Computed values

* Mg2V2O7 (P21/c, monoclinic): HSE06 calculated smallest direct gap 4.31 eV
* CsBe2ScAl6V2O18 (R-3m, rhombohedral): HSE06 calculated smallest direct gap 4.55 eV
* BaGd2NiO5 (Immm, orthorhombic): HSE06 calculated smallest direct gap 3.79 eV
* TlZn2IrSe4 (P-3m1): HSE06 calculated smallest direct gap 2.37 eV, calculated electronic band gap E_g with SOC included 1.15 eV, density 7.57 g/cc, energy relative to competing phases 21 meV atom⁻¹
* MgCd2ZnO4 (Imma): HSE06 calculated smallest direct gap 1.94 eV, density 6.98 g/cc, energy relative to competing phases 85 meV atom⁻¹
* Y2MgCd3As2Se4 (Pm, monoclinic): r²SCAN+rVV10 calculated smallest direct gap 0.59 eV
* Sn3Ge19Si4 (C2, monoclinic): HSE06 calculated smallest direct gap 1.06 eV, calculated electronic band gap E_g with SOC included 0.81 eV
* ilmenite-type CaSnO3: HSE06 calculated smallest direct gap 5.06 eV
* In2AlP3 (Cmc21): HSE06 calculated smallest direct gap 2.26 eV, calculated electronic band gap E_g with SOC included 2.24 eV
* TlSrVO4 (P212121, orthorhombic): HSE06 calculated smallest direct gap 4.47 eV, calculated electronic band gap E_g with SOC included 4.20 eV
* CuPSe2 (Pbcn): HSE06 calculated smallest direct gap 1.65 eV, calculated electronic band gap E_g with SOC included 1.22 eV
* Hg2Cd3TeS4 (I-4m2, tetragonal): HSE06 calculated smallest direct gap 0.67 eV
* CsRbCu2TiSnO6 (P21/m, monoclinic): HSE06 calculated smallest direct gap 2.65 eV, calculated electronic band gap E_g with SOC included 2.52 eV
* CsSe4S5 (P1, triclinic): r²SCAN+rVV10 calculated smallest direct gap 1.44 eV
* Ba3Mo2O9 (R-3c, rhombohedral): r²SCAN+U calculated smallest direct gap 3.25 eV
* GaAlTe3 (Cc, monoclinic): HSE06 calculated smallest direct gap 1.86 eV, calculated electronic band gap E_g with SOC included 1.23 eV